Computed values

| compound | theory | remark | result |
|---|---|---|---|
| the reaction CHC* → C2* + H* on Ru(10-11) | harmonic transition-state theory on r²SCAN+rVV10//rev-vdW-DF2 | the same calculation in rev-vdW-DF2 missed its lab check on barriers | log10 of the forward rate constant in s⁻¹ (200 °C) -0.4; log10 of the forward rate constant in s⁻¹ (300 °C) 2.0; log10 of the forward rate constant in s⁻¹ (400 °C) 3.7; log10 of the backward rate constant in s⁻¹ (300 °C, per site at unit coverages) 3.8 |
| *N<sub>2</sub>H<sub>4</sub> + *Br → *NH<sub>2</sub>NH + *HBr on Mo(110) | harmonic transition-state theory on rev-vdW-DF2 | this method missed its lab check on barriers; only an estimate, as no saddle converged | log10 of the forward rate constant in s⁻¹ (200 °C, per site at unit coverages) -4.8; log10 of the forward rate constant in s⁻¹ (300 °C, per site at unit coverages) -1.6; log10 of the forward rate constant in s⁻¹ (400 °C, per site at unit coverages) 0.6; log10 of the backward rate constant in s⁻¹ (300 °C, per site at unit coverages) 8.3 |